First-principles data

Crystal  System  Functional  Remark  Result
AlN (wurtzite), Sc content 8.33% of cation sites  (0001) film, biaxial strain ε = 0%, one quasi-random cation arrangement in an Al44Sc4N48 cell  HSE06 on r²SCAN+rVV10 geometries  this method missed its lab check  calculated bandgap (counting any defect levels) 5.48 eV
clean AlN(10-10)  band of the free N-H stretch of weakly hydrogen-bonded NH2 bonded to Al and N (one mode per cell) at the reacting site after the step N2H4(g) → N2H3* + H* (at two bonded surface atoms (bare Al and bare N)), in-plane cell area of 1.2 nm²  rev-vdW-DF2  the product may have lower forms  average length of the stretching bonds 1.028 Å
amorphous mixed oxide of indium, gallium and zinc in the atomic proportions 1:4:1  O atom (bonded to 1 In, 2 Ga and 1 Zn; 3.16 Å from the defect) at an O vacancy (charge +2; the missing O was bonded to 2 In and 1 Ga; nearest metals Ga at 2.2 Å, In at 2.5 Å, In at 2.6 Å, Ga at 3.1 Å and In at 3.4 Å)  HSE06 on r²SCAN geometries  such values missed their lab check; a learned potential made the glass; the sign means little, as η is near 1  C_Q(¹⁷O) -2.74 MHz
oxidation of the Ge–Si bond in the SiGe cluster model GeH3-SiH3 by HO2⁻ in water  reactants plus 3 explicit H2O, etchant conc. 1 M, multistep oxidative route  ωB97M-V/SMD//B3LYP-D4  this method missed its lab check; ωB97M-V's barriers for Ge and SiGe are far above those from measured etch rates  in vacuo electronic energy contribution to the free energy of activation at 25 °C -64.2 kJ mol⁻¹; implicit solvation contribution to the free energy barrier at 25 °C 65.0 kJ mol⁻¹; zero-point energy contribution to the Gibbs free energy of activation at 25 °C 2.7 kJ mol⁻¹; thermal enthalpy part of the Gibbs energy barrier at 25 °C 1.8 kJ mol⁻¹; ΔG‡ − ΔH‡ at 25 °C (entropic term, −TΔS‡) 41.8 kJ mol⁻¹